Simulation summary

formula, symmetry, case, theory, result
InGa2Al2As5, Cm, "+2% uniaxial deformation along [010], cell otherwise fixed", DFT-PBEsol, "hole mass (harmonic mean over directions) 0.084 m_e; energy relative to the unstrained cell 3.804 meV/atom; uniaxial stress, positive in tension 2.289 GPa"
Sr2ZrHfO6, P4/mcc, -, HSE06@PBE, calculated band gap 5.6 eV